DFT results

formula; symmetry; functional; formation energy [eV/atom]
Li5Hg; P-6m2, No. 187; PBEsol; -0.10